First-principles data

## Ag2MgInF7 [Imma]
DFT (r2SCAN) results
remark: has imaginary modes
maximum imaginary frequency in the phonon spectrum (given as negative): -40 cm⁻¹
largest phonon frequency in the Brillouin zone: 588 cm⁻¹
maximum longitudinal phonon frequency at the Gamma point: 588 cm⁻¹

## V2P [Pnma]
DFT (r2SCAN) results
highest phonon energy ħω_max: 63 meV

## Ruddlesden–Popper Nd2Ti2O5S2, p-type carriers
r²SCAN + SOC results
remark: The undoped crystal's own electrons and holes change the coefficient by 10 μV/K or more up to 10¹⁸ per cm³ at 900 K, and the second set's often at heavier doping and lower temperature too. Those values hang on the gap, and on giving electrons and holes the same relaxation time. r2SCAN usually makes a gap too narrow. In the DFT code and without spin-orbit coupling, HSE06 gives these bands a gap of 2.02 eV
S (900 K, doping 1e+18 cm⁻³): 595 μV K⁻¹
S (900 K, doping 1e+19 cm⁻³): 459 μV K⁻¹
S (900 K, doping 1e+20 cm⁻³): 272 μV K⁻¹
S (900 K, doping 1e+21 cm⁻³): 146 μV K⁻¹

## Ba2ZrTiS6 [R-3m, no. 166]
HSE06 + SOC results
intrinsic S at 600 K: -250 μV K⁻¹
intrinsic S at 900 K: -169 μV K⁻¹

## ZnNiGaO4 [C2/c, no. 15], absolute temperature 300 K
r²SCAN+U results
frequency at 50% cumulative lattice thermal conductivity for 100 nm grains: 98 cm⁻¹
frequency at 90% cumulative lattice thermal conductivity for 100 nm grains: 239 cm⁻¹

## Mg3BN3 [P4/mmm], holes
r²SCAN + SOC results
remark: The undoped crystal's own electrons and holes change the coefficient by 10 μV/K or more up to 10¹⁸ per cm³ at 600 K and up to 10¹⁹ at 900 K, and the second set's often at heavier doping and lower temperature too. Those values, of which some even have their sign reversed, hang on the gap, and on giving electrons and holes the same relaxation time. r2SCAN usually makes a gap too narrow. HSE06 gives these bands a gap of 1.26 eV
S (600 K, doping 1e+18 cm⁻³): 642 μV K⁻¹
S (600 K, doping 1e+19 cm⁻³): 578 μV K⁻¹
S (600 K, doping 1e+20 cm⁻³): 381 μV K⁻¹
S (600 K, doping 1e+21 cm⁻³): 186 μV K⁻¹

## Ca2Bi [I4/mmm]
HSE06 + SOC results
S (undoped, τ ∝ 1/DOS, 300 K): -560 μV K⁻¹
S (undoped, τ ∝ 1/DOS, 600 K): -399 μV K⁻¹
S (undoped, τ ∝ 1/DOS, 900 K): -302 μV K⁻¹

## Ca3Se2S [Immm, no. 71], absolute temperature 300 K
r²SCAN+rVV10 results
third-order force as a percentage of the second-order force for classical thermal displacements: 17
100 × τ_4ph⁻¹/τ_total⁻¹ for heat-carrying modes: 9
Wigner coherence term as a percentage of total κL: 1